We ran HSE06 on Nb5Pt (Cmmm) and found that its softest optical mode frequency at q = 0 (negative if unstable) is 91.84 cm⁻¹.
We ran r2SCAN on Mo1 Pt1 Ti2 (Fm-3m) and found that its softest optical mode frequency at q = 0 (negative if unstable) is 185.3 cm⁻¹.
We ran PET-OMat-S (machine-learned potential) on Al1 As2 B5 N4 (P3m1) and found that its softest optical mode frequency at q = 0 (negative if unstable) is 73.10 cm⁻¹.
We ran PBEsol on WZ GaAs and found that its softest optical mode frequency at q = 0 (negative if unstable) is 52.93 cm⁻¹.
When Al1 Mg1 Pt2 Sr1 (I-4m2) is calculated with optPBE-vdW, the softest optical mode frequency at q = 0 (negative if unstable) is 87.55 cm⁻¹.
We ran r2SCAN on Pb3 Se3 Sn1 Te1 (R3m) (-1% biaxial strain in the (0001) plane) and found that its softest optical mode frequency at q = 0 (negative if unstable) is 25.92 cm⁻¹.
We ran r2SCAN on Ca2 I1 O5 (C2) and found that its softest optical mode frequency at q = 0 (negative if unstable) is 141.8 cm⁻¹.
We ran MACE-MPA-0 (machine-learned potential) on Cu1 Ir2 Zn1 (P4mm) (-0.75% uniaxial strain along [100]) and found that its softest optical mode frequency at q = 0 (negative if unstable) is 105.2 cm⁻¹.
We ran HSE06 on Ga5AlP4Sb2 (Pmm2) and found that its softest optical mode frequency at q = 0 (negative if unstable) is 54.17 cm⁻¹.
We ran PET-MAD-S 1.6 (machine-learned potential) on ordered Sn₀.₁₂₅Ge₀.₇₅Si₀.₁₂₅ (P3m1) and found that its softest optical mode frequency at q = 0 (negative if unstable) is 42.76 cm⁻¹.
When SeO2 (P42/mbc) (-3% biaxial strain in the (001) plane, other dimensions held) is calculated with HSE06+D3(BJ), the softest optical mode frequency at q = 0 (negative if unstable) is 45.69 cm⁻¹.
When Ag2 Zn1 (I4/mmm) is calculated with HSE06, the softest optical mode frequency at q = 0 (negative if unstable) is 92.21 cm⁻¹.
When wurtz-stannite AgCd₂GaS₄ is calculated with r2SCAN, the softest optical mode frequency at q = 0 (negative if unstable) is 35.94 cm⁻¹.
We ran MACE-MPA-0 (machine-learned potential) on O4 Si1 Sr2 (I4/mmm) and found that its softest optical mode frequency at q = 0 (negative if unstable) is 140.9 cm⁻¹.
When C1 I1 N1 (R3m) (at 2 GPa) is calculated with rVV10, the softest optical mode frequency at q = 0 (negative if unstable) is 162.7 cm⁻¹.
We ran r2SCAN on ordered Cd₀.₄Zn₀.₆S₀.₄Se₀.₆ (Imm2) (+1% biaxial strain in the (001) plane) and found that its softest optical mode frequency at q = 0 (negative if unstable) is 35.82 cm⁻¹, its average ε∞ is 6.129 and its static refractive index n(0) averaged over directions is 2.476.
When CoAl2 (Fm-3m) is calculated with HISS, the softest optical mode frequency at q = 0 (negative if unstable) is 273.0 cm⁻¹.
We ran HSE06 on wolframite-type NiMoO₄ (-2.4% uniaxial strain along [100]) (remark: not the ground state) and found that its softest optical mode frequency at q = 0 (negative if unstable) is 102.5 cm⁻¹.
We ran r2SCAN on InTaO4 (C2/m) and found that its softest optical mode frequency at q = 0 (negative if unstable) is 31.31 cm⁻¹, its average ε∞ is 3.766 and its static refractive index n(0) averaged over directions is 1.941.
We ran PBEsol on Au1 Pd2 Sr1 (R-3m) and found that its softest optical mode frequency at q = 0 (negative if unstable) is 48.91 cm⁻¹, its phonon-limited in-plane resistivity ρab at room temperature is 7.127 μΩ cm, its c-axis resistivity due to electron-phonon scattering at room temperature is 40.59 μΩ cm, its electron-phonon mass enhancement parameter λ is 0.258 and its electron MFP at room temperature is 14.70 nm.
When Mo3 P1 (Pm-3n) is calculated with PBEsol, the softest optical mode frequency at q = 0 (negative if unstable) is 101.9 cm⁻¹, the electron-phonon mass enhancement parameter λ is 0.870 and the electron MFP at room temperature is 3.578 nm.
We ran r2SCAN on Bi1 Sb1 Sc2 Zr2 (I4mm) and found that its softest optical mode frequency at q = 0 (negative if unstable) is 74.25 cm⁻¹.
When Ca1 Ge2 Pd1 Ru1 (I-4m2) is calculated with PET-OMat-S (machine-learned potential), the softest optical mode frequency at q = 0 (negative if unstable) is 131.1 cm⁻¹.
When GaAl5PAs5 (P3m1) (-1.2% biaxial strain in the (0001) plane) is calculated with PBEsol, the softest optical mode frequency at q = 0 (negative if unstable) is 40.98 cm⁻¹, the average ε∞ is 9.770 and the static refractive index n(0) averaged over directions is 3.126.
We ran PBEsol on ScInF4 (C2/c) and found that its softest optical mode frequency at q = 0 (negative if unstable) is 37.98 cm⁻¹, its average ε∞ is 3.341 and its static refractive index n(0) averaged over directions is 1.828.
When Hg1 S3 Zn2 (P6₃mc) is calculated with PET-OMat-S+D3(BJ) (machine-learned potential), the softest optical mode frequency at q = 0 (negative if unstable) is 22.76 cm⁻¹, the mean κ_lat (T = 300 K) is 2.167 W m⁻¹ K⁻¹, the phonon thermal conductivity κph in the plane normal to c at room temperature is 2.825 W m⁻¹ K⁻¹, the κph ∥ c at room temperature is 0.851 W m⁻¹ K⁻¹ and the Tr(κL)/3 at room temperature with zero isotopic mass variance is 2.245 W m⁻¹ K⁻¹.
We ran PBEsol on ordered Na₀.₅Li₀.₅InTe₂ (I-4) (+3% shear strain between [001] and [100]) and found that its softest optical mode frequency at q = 0 (negative if unstable) is 30.65 cm⁻¹, its average ε∞ is 6.824 and its static refractive index n(0) averaged over directions is 2.612.
When TiAu4 (I4/m) (+0.75% uniaxial strain along [100]) is calculated with PBEsol, the softest optical mode frequency at q = 0 (negative if unstable) is 71.56 cm⁻¹.
When Al1 Lu1 O1 Y2 (P4/mmm) (at 10 GPa) is calculated with HSE06, the softest optical mode frequency at q = 0 (negative if unstable) is 134.1 cm⁻¹.
We ran HSE06 on Cl3 F1 Rb2 Ta1 (Immm) and found that its softest optical mode frequency at q = 0 (negative if unstable) is 34.47 cm⁻¹.
When SrYCuSe3 (Cmcm) is calculated with PET-MAD-S 1.6 (machine-learned potential), the softest optical mode frequency at q = 0 (negative if unstable) is 47.83 cm⁻¹.
We ran PBEsol on Fr1 Te2 Y1 (P6₃/mmc) and found that its softest optical mode frequency at q = 0 (negative if unstable) is 29.23 cm⁻¹, its average ε∞ is 7.111, its static refractive index n(0) averaged over directions is 2.667 and its double refraction (ne − no) is -0.213.